First-principles data

formula & space group & case & theory & remark & result \\
\hline
BaSbO₃ & C2/m, no. 12 & - & DFT-r2SCAN & - & volume 15.2 Å³ per atom \\
TiSi2C3 & Imm2 & (100) surface, 9.4 Å film & optB86b-vdW & - & electron affinity 4.02 eV \\
Ca₂Ag & Pnma, no. 62 & neutral Ca interstitial, 24-site supercell & DFT-PBEsol & - & density of states within about 0.4 eV of the Fermi level 0.837 states/eV per atom \\
CsKNa2Te2 & P4mm & neutral Cs vacancy, 24-atom cell & DD-PBE0 & doubtful & net spin moment of the cell 0.500 μB; largest spin moment on one atom 0.069 μB \\
SrMgZnGa2 & I-4m2 & (100) surface, 6.5 Å film & r2SCAN+D3(BJ)-ATM & - & density of states within about 0.2 eV of the Fermi level 0.579 states/eV per atom \\
Ta₂MoN₃ & P6̄2m, no. 189 & - & DFT-HSE06 & - & density of states within about 0.4 eV of the Fermi level 0.444 states/eV per atom \\
La5Pt2 & C2/c & (001) surface, 7.2 Å film & SG4 & doubtful: it includes the strain energy of another functional's geometry & surface energy 0.96 J/m² \\
Ti₅NbRu₆ & Immm, no. 71 & (001) slab, thickness t = 19.5 Å & r2SCAN-L & - & work function 4.41 eV \\
Zr2AgAl2 & P4/mbm & (100) surface, 13.2 Å film & DFT-PBEsol & - & surface energy 1.97 J/m² \\
SrAuAg & Pnma, no. 62 & (110) slab, thickness t = 7.9 Å & DFT-HSE06 & - & computed band gap 0.00 eV \\
Zr₂ScRhCu₂Al₃ & Amm2, no. 38 & - & DFT-r2SCAN & - & energy of formation -0.64 eV per atom \\
Cd₂SnO₄ & Pbam, no. 55 & Se on the O site (5-fold site), substituted fraction x = 1/16 & HSE12 & - & computed widest gap near the Fermi level 1.728 eV; computed gap between filled and empty levels 1.728 eV \\
GeSiC & I4₁md, no. 109 & (110) slab, thickness t = 5.9 Å & DFT-PBEsol & - & surface energy 1.77 J/m² \\
MgTi₄Rh₅ & P4/mmm, no. 123 & (110) slab, thickness t = 6.6 Å & DFT-PBEsol & - & surface energy 1.85 J/m² \\
TiW₂ & I4/mmm, no. 139 & - & DFT (LDA) & - & density of states within about 0.2 eV of the Fermi level 0.960 states/eV per atom; mean Fermi velocity 4.323 10⁵ m/s \\
Sc₆IrO₁₂ & R3̄, no. 148 & - & DFT-r2SCAN & - & hole mass (harmonic mean over directions) 2.465 m_e; shear modulus (Hill average) 76.73 GPa; Young's modulus (Hill average) 201.2 GPa; elastic constant C11 265.8 GPa; elastic constant C12 141.5 GPa; elastic constant C13 119.5 GPa \\
HfSiO4 & I41/amd & neutral Si-on-Hf antisite, 36-atom cell, from the pure elements & SevenNet-l3i5+D3(BJ) (machine-learned potential) & - & defect formation energy 6.99 eV \\
PtPd₈Sn₂ & - & (001)-oriented slab, roughly 12 angstroms thick, using the ordered phase's crystallographic axes, outermost palladium atoms replaced by nickel & DFT-PBEsol & - & work function 4.58 eV \\
Mo2VO6 & P42/mnm & (001) surface, 4.2 Å film & DFT-HSE06 & doubtful: it includes the strain energy of another functional's geometry & surface energy 1.32 J/m² \\
TiAl₂ & Pmmn, no. 59 & (010) slab, thickness t = 5.6 Å & DFT (LDA) & - & work function 3.76 eV \\
HfZrCN & P4mm, no. 99 & Sn on the Zr site (next to 2 C and 4 N), substituted fraction x = 1/12 & DFT-r2SCAN & - & substitution energy 6.15 eV \\
TiNbC & R3m, no. 160 & (112̄0) slab, thickness t = 6.2 Å & optPBE-vdW & - & density of states within about 0.2 eV of the Fermi level 1.051 states/eV per atom \\
SrCaPd2CuGe3 & P1 & - & PET-OMat-S (machine-learned potential) & - & energy of formation -0.60 eV per atom \\
MgIn2As2 & P63/mmc & (11-20) surface, 8.1 Å film & HSE12s & - & electron affinity 4.04 eV \\